crystal & case & method & remark & result \\
\hline
glassy Hf$_2$Si$_2$O$_5$N$_2$ & reaction Hf-N + NH3 → Hf-NH2 + H-N of one molecule with one Hf-N bond, at one 2.33 Å bond picked as typical, with the attacked Hf bonded to 6 O and 1 N, and the leaving N to 1 Si and 3 Hf at angles of 90°, 101° and 114° to the bond & PBE0-D3(BJ) on r²SCAN+rVV10 geometries & a learned potential made the glass & calculated zone-centre energy gap of the cell prior to the molecule's arrival 4.96 eV; calculated HOMO–LUMO gap of the reactant-complex cell at Γ 4.81 eV; calculated HOMO–LUMO gap of the transition-state cell at Γ 5.00 eV; calculated band gap E$_g$ of the simulation cell (Γ point, product) 5.15 eV \\
Si$_{44}$O$_{66}$ model of amorphous SiOₓ with x = 1.5 & reaction Si-O + HF → Si-F + H-O of one molecule with one Si-O bond, at one 1.65 Å bond picked for a low transition state, with the attacked Si bonded to 3 O and 1 Si, and the leaving O to 2 Si at an angle of 136° to the bond & PBE0-D3(BJ) on r²SCAN+rVV10 geometries & the glass is a bond-switching model & calculated zone-centre energy gap of the cell prior to the molecule's arrival 4.65 eV; calculated HOMO–LUMO gap of the reactant-complex cell at Γ 4.64 eV; calculated band gap E$_g$ of the simulation cell (Γ point, product) 4.66 eV \\